crystal & symmetry & case & theory & remark & result \\
\hline
Cu2GeS2Te & Imm2 & +2% uniaxial strain along [010] & r2SCAN meta-GGA & - & longest Te bond length in the first coordination shell 2.625 Å; strain averaged over the two transverse directions -0.524 % \\
Ir$_{3}$Si & I4/mcm, #140 & - & PET-OMAD-S (machine-learned potential) & - & atomic volume 13.6 Å3/atom \\
Cu3Au-type VIr$_{3}$ & - & +3% uniaxial strain along [001], other dimensions held & HSE06 hybrid DFT & without LO-TO splitting & ω$_{max}$(Γ) 188 cm⁻¹ \\
AuGaSiSe4 & I-4 & - & r2SCAN+D3(BJ) & - & hole effective mass (harmonic mean over directions) 1.316 m0 \\